Calculated properties

Q: What does optB88-vdW//rev-vdW-DF2 give for the reaction SiCl3CH3* → SiCl2CH3* + Cl* on Co/Si-terminated CoSi(100) (remark: not checked against measurements; an adsorbed state has a lower form, perhaps behind a barrier)?
A: The reaction energy (each species adsorbed separately) is -0.89 eV.

Q: What does PW6B95-D3(BJ)//ωB97X-D3(BJ) give for the gas-phase oxidative addition CuCp + NH3 → CuH(NH2)Cp (remark: the same calculation in ωB97M-V missed its lab check on activation energies)?
A: The activation enthalpy at 298 K (from separated reactants, triplet path) is 224.1 kJ/mol.

Task: estimate the RPA+rSE@PBEsol//r2SCAN+rVV10 result for MeOH adsorbed on α-cristobalite SiO2(101) with 2.4 OSiMe3 and 2.4 OH per nm² (coverage 0.61 per nm², intact) (remark: not checked against measurements; one of several forms of this termination).
Answer: adsorption energy (negative if bound) -0.74 eV

Q: What does r2SCAN+rVV10 give for antipolar o-ZrO2 (Pbca) with 12.5% of cation sites occupied by Gd and 12.5% by Ta (relaxed lattice parameters and positions (zero stress), one Zr24Gd4Ta4O64 SQS, no configurational averaging)?
A: The effective coordination number of O is 3.3 and the mean bond length of O is 2.142 Å.